First-principles data

When an ordered monolayer of the phosphonic acid C12H11O3P (R-PO(OH)2 → RPO3H* + H*, R = biphenyl-4-yl, H* on a surface anion) on unfunctionalized AlN(10-10) (3.24 molecules/nm², 1 per cell) is calculated with optB88-vdW on rev-vdW-DF2 geometries (remark: not checked against measurements; protons moved, so the layer isn't quite the equation's product), the ΔE_rxn per molecule (vs uncoated surface + gas, negative if favourable) is -7.59 eV.
When an ordered monolayer of the amine C10H6F17N (R-NH2 → RNH2*, R = 1H,1H,2H,2H-perfluorodecyl) on clean Ta(110) (3.72 molecules/nm², 2 per cell) is calculated with r2SCAN+rVV10 on rev-vdW-DF2 geometries (remark: not checked against measurements), the ΔE_rxn per molecule (vs uncoated surface + gas, negative if favourable) is -1.97 eV and the work function of the bare surface is 5.01 eV.
When an ordered monolayer of the carboxylic acid C13H26O2 (R-COOH → RCOO* + H*, R = dodecyl, H* on a surface anion) on uncovered (110) surface of SnO2 with the rutile structure (2.33 molecules/nm², 1 per cell) is calculated with r2SCAN+rVV10 on rev-vdW-DF2 geometries (remark: not checked against measurements; sensitive to the slab's thickness), the ΔE_rxn per molecule (vs uncoated surface + gas, negative if favourable) is -3.80 eV.
When an ordered monolayer of the alcohol C8H18O (R-OH → RO* + H*, R = octyl, H* on a surface anion) on bare rutile TiO2(110) (2.61 molecules per nm², 1 per cell) is calculated with BEEF-vdW on rev-vdW-DF2 geometries (remark: not checked against measurements; sensitive to the slab's thickness), the ΔE_rxn per molecule (vs uncoated surface + gas, negative if favourable) is -1.23 eV.
We ran optB88-vdW on rev-vdW-DF2 geometries on an ordered monolayer of the amine C4H11N (R-NH2 → RNH2*, R = butyl) on bare tetragonal SrTiO3(001), TiO2-ended (3.3 molecules/nm², 1 per cell) (remark: not checked against measurements) and found that its ΔE_rxn per molecule (vs uncoated surface + gas, negative if favourable) is -1.65 eV.
We ran r2SCAN+rVV10 on rev-vdW-DF2 geometries on an ordered monolayer of the phosphonic acid C10H6F17O3P (R-PO(OH)2 → RPO3H* + H*, R = 1H,1H,2H,2H-perfluorodecyl, H* on a surface anion) on bare hex-La2O3(0001) (2.99 molecules/nm², 2 per cell) (remark: not checked against measurements; protons moved, so the layer isn't quite the equation's product; includes a rearrangement of the surface) and found that its ΔE_rxn per molecule (vs uncoated surface + gas, negative if favourable) is -4.78 eV.
When an ordered monolayer of the aminosilane C8H21NSi (O-H* + R-SiMe2(NMe2) → O-SiMe2R* + HNMe2, R = butyl) on 4H-SiC(0001) slab whose top Si atoms each carry one OH (2.44 molecules/nm², 1 per cell) is calculated with rev-vdW-DF2 (remark: not checked against measurements; on the hexagonally stacked one of this polytype's two terraces), the ΔE_rxn per molecule (vs uncoated surface + gas, negative if favourable) is -0.36 eV and the reaction energy per unit area relative to the uncoated surface and gas-phase molecules (negative = favorable) is -0.9 eV/nm².
We ran rev-vdW-DF2 on an ordered monolayer of the amine C6H7N (R-NH2 → RNH2*, R = phenyl) on bare Pt(111) (4.28 molecules per nm², 2 per cell) (remark: not checked against measurements; not every molecule is bonded to the surface) and found that its ΔE_rxn per molecule (vs uncoated surface + gas, negative if favourable) is -1.19 eV and its reaction energy per unit area relative to the uncoated surface and gas-phase molecules (negative = favorable) is -5.1 eV/nm².